First-principles data

Formula	Space group	Theory	Cell volume per atom [A^3/atom]
ZrTi3Si2Ge2	Pm	SevenNet-l3i5 (machine-learned potential)	16.4